First-principles data

| formula | system | method | remark | result |
|---|---|---|---|---|
| Sc at the Σ5 (001) twist grain boundary in bcc Mo | 1.01 solute atoms per nm² | r2SCAN | this method missed its lab check | minimum segregation energy over all sites, relative to the most stable bulk Mo site (negative if bound) -0.45 eV |
| interfacial diffusion of H at the Mo(110)/Ru(0001) coincidence interface | domain matching at 15:16 surface unit cells, 24.7° twist, Ru carrying strains of 3% and 0.9% | PBEsol | the same calculation in r2SCAN missed its lab check; an idealized interface | ΔE_seg (reference: most stable solute site in bulk Mo, negative = segregation favored) -0.55 eV |